DFT results

wurtzite AlN (P6_3mc), Si-Ge pair (Si_Al–Ge_Al), charge -1, spin 1/2, about Cs symmetry, nucleus: Al with 4 N at 1.87 to 1.92 Å, 2.86 Å from the atom with the most spin, mean of 2 alike by hybrid DFT (HSE06) (remark: this charge is never the stable one) -> e²qQ/h of ²⁷Al -2.88 MHz, asymmetry parameter of the electric-field-gradient (EFG) tensor 0.72, Voronoi spin population of the atom 0.056 electrons, site-projected net spin of s character (PAW sphere) -0.001 electrons, p contribution to the site's PAW-sphere spin magnetisation 0.005 electrons, d-orbital spin population in the atom's PAW sphere 0.008 electrons